Calculated properties

Formula & System & Method & Remark & N$_{s}$↑ − N$_{s}$↓ in the atom's PAW sphere [electrons] & p spin population ρ$_{p}$ inside the atom's PAW sphere [electrons] \\
\hline
amorphous InGaZnO4 & O atom (neighbours Ga at 1.84 Å (which has 4 O), Ga at 1.89 Å (3 O), Zn at 1.92 Å (5 O); 2.82 Å from the defect) at an O vacancy (charge +1; the missing O was bonded to 1 In and 3 Ga; nearest metals Ga at 2.0 Å, Ga at 2.3 Å, Ga at 2.4 Å, In at 2.5 Å and Ga at 3.7 Å) & LAK on r2SCAN geometries & a learned potential made the glass; it may ionize in a larger cell; this form is never the stable one in HSE06 & 0.007 & 0.039 \\